{"formula": "WFe₅Al₄", "sg": "P4/mmm, no. 123", "xc": "PET-OMat-S (machine-learned potential)", "bulk modulus [GPa]": 180}